{"formula": "MnF3", "sg": "Immm", "xc": "r2SCAN+U", "remark": "the magnetic order is undecided", "magnetic moment [Bohr magnetons per atom]": 1.00}